First-principles data

Q: What does HSE06 on r2SCAN geometries give for a Zn atom (bonded to 4 O; 2.52 Å from the defect) at interstitial H (charge -1; as a hydroxyl; nearest metals Ga at 2.4 Å, Zn at 2.5 Å, Ga at 3.1 Å, Ga at 3.6 Å and Zn at 3.6 Å) in a-InGaZnO4 at a low density of 5.24 g/cm³ (remark: such values missed their lab check; a learned potential made the glass; it may ionize in a larger cell; metals trap two of the electrons, and in HSE06 such forms are almost never as stable as charge +1; includes a lasting rearrangement of the glass)?
A: The quadrupole coupling C_Q of ⁶⁷Zn is 20.6 MHz.

Q: What does HSE06 on r2SCAN geometries give for a Zn atom (bonded to 5 O at 1.94 to 2.15 Å) in amorphous In-Zn oxide (In:Zn = 1:3) (defect-free, quenched sample 2) (remark: such values missed their lab check; a learned potential made the glass)?
A: The quadrupole coupling C_Q of ⁶⁷Zn is -14.6 MHz.